compound	space group	case	functional	remark	CBM depth below vacuum [eV]
In₄Se₃S	Cm	2D slab, 2 monolayers	HSE06@PBE	doubtful	4.33